r2SCAN meta-GGA run on GaIn3PSb3 (space group No. 38) finished: theoretical VBM–CBM gap = 0.0 eV